{"formula": "Si(110):H, one H on each top Si atom, after substituting Br for 4.8 H per nm²", "case": "removal of one surface atom as SiBr(g), lateral cell area of 1.25 nm²", "xc": "rev-vdW-DF2//r2SCAN+rVV10", "remark": "not checked against measurements; an upper bound", "ΔE_rem (minimum over sites found, any ligands supplied by the surface) [eV]": 4.94}
{"formula": "Cl-covered Pt(110) at a coverage of 9.2 Cl atoms/nm², starting from the clean surface", "case": "removal of one surface atom as PtCl2(g), lateral cell area of 0.87 nm²", "xc": "rev-vdW-DF2//r2SCAN+rVV10", "remark": "not checked against measurements; an upper bound", "ΔE_rem (minimum over sites found, any ligands supplied by the surface) [eV]": 3.28}
{"formula": "0.9 HCl per nm² adsorbed on hydroxylated wurtzite ZnO(0001) with 5.6 bridging OH per nm²", "case": "removal of one surface atom as H2O(g), lateral cell area of 1.08 nm²", "xc": "HSE06//r2SCAN+rVV10", "remark": "not checked against measurements; a rebuilt layer, which a real surface needn't reach; an upper bound; the polar slab has an unscreened field", "ΔE_rem (minimum over sites found, any ligands supplied by the surface) [eV]": 1.15}
{"formula": "clean RuAl(110) surface after uptake of 16.0 Br atoms/nm²", "case": "removal of one surface atom as AlBr3(g), lateral cell area of 1.00 nm²", "xc": "rev-vdW-DF2//r2SCAN+rVV10", "remark": "not checked against measurements; a rebuilt layer, which a real surface needn't reach; an upper bound; r2SCAN+rVV10's magnetism here may be an artefact", "ΔE_rem (minimum over sites found, any ligands supplied by the surface) [eV]": 0.82}
{"formula": "Si₀.₅Ge₀.₅(100)-2×1 with one H per dimer atom, post-replacement of 4.9 H/nm² with F", "case": "removal of one surface atom as GeF4(g), lateral cell area of 1.23 nm²", "xc": "HSE06//r2SCAN+rVV10", "remark": "not checked against measurements; a rebuilt layer, which a real surface needn't reach; an upper bound; one random arrangement of the alloy", "ΔE_rem (minimum over sites found, any ligands supplied by the surface) [eV]": 5.89}
{"formula": "α-cristobalite SiO2(101) with 4.9 F per nm², after adsorbing 2.5 HF per nm²", "case": "removal of one surface atom as SiF4(g), 1.63 nm² cell", "xc": "r2SCAN+rVV10", "remark": "not checked against measurements; a rebuilt layer, which a real surface needn't reach; an upper bound", "ΔE_rem (minimum over sites found, any ligands supplied by the surface) [eV]": 5.87}
{"formula": "hydroxylated rutile SnO2(110), with 4.7 terminal OH and 4.7 bridging OH per nm², after replacing 9.3 OH per nm² by Cl", "case": "removal of one surface atom as SnCl4(g), 1.29 nm² cell", "xc": "r2SCAN+rVV10", "remark": "not checked against measurements; an upper bound; sensitive to the slab's thickness", "ΔE_rem (minimum over sites found, any ligands supplied by the surface) [eV]": 5.08}
{"formula": "initially bare Al(110), after adsorbing 8.9 F per nm²", "case": "removal of one surface atom as AlF3(g), 0.90 nm² cell", "xc": "RPBE//r2SCAN+rVV10", "remark": "not checked against measurements; a rebuilt layer, which a real surface needn't reach; an upper bound", "ΔE_rem (minimum over sites found, any ligands supplied by the surface) [eV]": 1.32}
{"formula": "clean TiN(100) surface after uptake of 22.4 F atoms/nm²", "case": "removal of one surface atom as TiF4(g), lateral cell area of 0.71 nm²", "xc": "r2SCAN+rVV10", "remark": "not checked against measurements; a rebuilt layer, which a real surface needn't reach; an upper bound; the slab may be too thin", "ΔE_rem (minimum over sites found, any ligands supplied by the surface) [eV]": 3.12}
{"formula": "initially bare AlN(10-10), after adsorbing 4.3 H per nm²", "case": "removal of one surface atom as NH3(g), 0.93 nm² cell", "xc": "rev-vdW-DF2//r2SCAN+rVV10", "remark": "not checked against measurements; an upper bound", "ΔE_rem (minimum over sites found, any ligands supplied by the surface) [eV]": 5.73}
{"formula": "clean InP(110) surface after uptake of 2.7 F atoms/nm²", "case": "removal of one surface atom as In(g), lateral cell area of 1.47 nm²", "xc": "r2SCAN+rVV10", "remark": "not checked against measurements; a rebuilt layer, which a real surface needn't reach; an upper bound", "ΔE_rem (minimum over sites found, any ligands supplied by the surface) [eV]": 4.23}
{"formula": "H-covered Mo(110) at a coverage of 21.5 H atoms/nm², starting from the clean surface", "case": "removal of one surface atom as Mo(g), lateral cell area of 0.84 nm²", "xc": "r2SCAN+rVV10", "remark": "not checked against measurements; an upper bound", "ΔE_rem (minimum over sites found, any ligands supplied by the surface) [eV]": 6.17}
{"formula": "β-Si₃N₄(101̄0) (clean starting surface, Cl(ads) surface density 6.0 nm⁻²)", "case": "removal of one surface atom as SiCl4(g), lateral cell area of 1.32 nm²", "xc": "HSE06//r2SCAN+rVV10", "remark": "not checked against measurements; a rebuilt layer, which a real surface needn't reach; an upper bound", "ΔE_rem (minimum over sites found, any ligands supplied by the surface) [eV]": 5.50}
{"formula": "O-covered Cu(111) at a coverage of 4.6 O atoms/nm², starting from the clean surface", "case": "removal of one surface atom as Cu(g), lateral cell area of 0.66 nm²", "xc": "rev-vdW-DF2//r2SCAN+rVV10", "remark": "not checked against measurements; an upper bound", "ΔE_rem (minimum over sites found, any ligands supplied by the surface) [eV]": 4.49}
{"formula": "initially bare (100)-oriented MgO after a surface uptake of 8.5 × 10¹⁴ HF/cm²", "case": "removal of one surface atom as H2O(g), lateral cell area of 1.41 nm²", "xc": "r2SCAN+rVV10", "remark": "not checked against measurements; a rebuilt layer, which a real surface needn't reach; an upper bound", "ΔE_rem (minimum over sites found, any ligands supplied by the surface) [eV]": 1.01}
{"formula": "hydroxylated β-Ga₂O₃(010) surface (initially 5.8 terminal OH nm⁻² and 5.8 bridging OH nm⁻²) at an adsorbed HCl coverage of 2.9 nm⁻²", "case": "removal of one surface atom as GaCl3(g), lateral cell area of 1.37 nm²", "xc": "HSE06//r2SCAN+rVV10", "remark": "not checked against measurements; an upper bound", "ΔE_rem (minimum over sites found, any ligands supplied by the surface) [eV]": 2.66}
{"formula": "I-covered Ir(111) at a coverage of 11.8 I atoms/nm², starting from the clean surface", "case": "removal of one surface atom as IrI3(g), lateral cell area of 0.76 nm²", "xc": "rev-vdW-DF2//r2SCAN+rVV10", "remark": "not checked against measurements; a rebuilt layer, which a real surface needn't reach; an upper bound", "ΔE_rem (minimum over sites found, any ligands supplied by the surface) [eV]": 3.07}
{"formula": "F-covered W(110) at a coverage of 7.1 F atoms/nm², starting from the clean surface", "case": "removal of one surface atom as WF4(g), lateral cell area of 0.85 nm²", "xc": "r2SCAN+rVV10", "remark": "not checked against measurements; an upper bound", "ΔE_rem (minimum over sites found, any ligands supplied by the surface) [eV]": 7.97}
{"formula": "rearranged OH-terminated amorphous Al₂O₃ after adsorption of 5.4 HF/nm²", "case": "removal of one surface atom as AlF3(g), lateral cell area of 1.11 nm²", "xc": "rev-vdW-DF2//r2SCAN+rVV10", "remark": "not checked against measurements; a rebuilt layer, which a real surface needn't reach; an upper bound; one patch of a glass that a learned potential made", "ΔE_rem (minimum over sites found, any ligands supplied by the surface) [eV]": 3.28}
{"formula": "initially bare cubic TaN(100), after replacing 1.3 N per nm² by O", "case": "removal of one surface atom as TaO(g), lateral cell area of 0.77 nm²", "xc": "RPBE//r2SCAN+rVV10", "remark": "not checked against measurements; a rebuilt layer, which a real surface needn't reach; an upper bound; r2SCAN+rVV10's magnetism here may be an artefact; the starting surface has a lower form", "ΔE_rem (minimum over sites found, any ligands supplied by the surface) [eV]": 6.05}
{"formula": "rearranged bare monoclinic HfO₂(001) after adsorption of 11.4 HF/nm²", "case": "removal of one surface atom as H2O(g), lateral cell area of 1.05 nm²", "xc": "rev-vdW-DF2//r2SCAN+rVV10", "remark": "not checked against measurements; a rebuilt layer, which a real surface needn't reach; an upper bound", "ΔE_rem (minimum over sites found, any ligands supplied by the surface) [eV]": 0.82}
{"formula": "fluorinated monoclinic ZrO₂(001) with a bridging F density of 7.5 nm⁻², after HF adsorption at 7.5 nm⁻²", "case": "removal of one surface atom as ZrF4(g), lateral cell area of 1.07 nm²", "xc": "HSE06//r2SCAN+rVV10", "remark": "not checked against measurements; a rebuilt layer, which a real surface needn't reach; an upper bound", "ΔE_rem (minimum over sites found, any ligands supplied by the surface) [eV]": 2.90}
{"formula": "otherwise bare In₂O₃(111) slab in the bixbyite structure carrying 6.8 adsorbed HBr per nm²", "case": "removal of one surface atom as H2O(g), lateral cell area of 1.78 nm²", "xc": "RPBE//r2SCAN+rVV10", "remark": "not checked against measurements; a rebuilt layer, which a real surface needn't reach; an upper bound", "ΔE_rem (minimum over sites found, any ligands supplied by the surface) [eV]": -0.09}
{"formula": "otherwise bare amorphous InGaZnO₄ slab carrying 6.0 adsorbed HCl per nm²", "case": "removal of one surface atom as InCl3(g), lateral cell area of 1.16 nm²", "xc": "RPBE//r2SCAN+rVV10", "remark": "not checked against measurements; a rebuilt layer, which a real surface needn't reach; an upper bound; one patch of a glass that a learned potential made", "ΔE_rem (minimum over sites found, any ligands supplied by the surface) [eV]": 1.13}
{"formula": "initially bare (101̄0) surface of GaN after replacing 2.0 N per nm² with 3 Cl each", "case": "removal of one surface atom as GaCl3(g), lateral cell area of 0.99 nm²", "xc": "HSE06//r2SCAN+rVV10", "remark": "not checked against measurements; an upper bound", "ΔE_rem (minimum over sites found, any ligands supplied by the surface) [eV]": 4.21}
{"formula": "otherwise bare NiSi(010) slab (Pnma, with b the smallest lattice parameter) carrying 7.1 Br adatoms per nm²", "case": "removal of one surface atom as Ni(g), lateral cell area of 1.13 nm²", "xc": "r2SCAN+rVV10", "remark": "not checked against measurements; a rebuilt layer, which a real surface needn't reach; an upper bound; the starting surface has a lower form", "ΔE_rem (minimum over sites found, any ligands supplied by the surface) [eV]": 5.74}
{"formula": "Cl-covered Ag(111) at a coverage of 6.9 Cl atoms/nm², starting from the clean surface", "case": "removal of one surface atom as AgCl(g), lateral cell area of 0.86 nm²", "xc": "rev-vdW-DF2//r2SCAN+rVV10", "remark": "not checked against measurements; an upper bound", "ΔE_rem (minimum over sites found, any ligands supplied by the surface) [eV]": 2.28}
{"formula": "initially bare diamond(100), with symmetric dimers (2×1), after adsorbing 15.8 H per nm²", "case": "removal of one surface atom as CH2(g), 1.01 nm² cell", "xc": "RPBE//r2SCAN+rVV10", "remark": "not checked against measurements; an upper bound; r2SCAN+rVV10's magnetism here may be an artefact", "ΔE_rem (minimum over sites found, any ligands supplied by the surface) [eV]": 9.41}
{"formula": "clean NiAl(110) surface after uptake of 4.3 I atoms/nm²", "case": "removal of one surface atom as AlI3(g), lateral cell area of 0.92 nm²", "xc": "RPBE//r2SCAN+rVV10", "remark": "not checked against measurements; an upper bound", "ΔE_rem (minimum over sites found, any ligands supplied by the surface) [eV]": 2.70}
{"formula": "rearranged form of bare C54-TiSi2(001), after adsorbing 0.6 H per nm²", "case": "removal of one surface atom as Ti(g), lateral cell area of 1.57 nm²", "xc": "rev-vdW-DF2//r2SCAN+rVV10", "remark": "not checked against measurements; an upper bound", "ΔE_rem (minimum over sites found, any ligands supplied by the surface) [eV]": 7.24}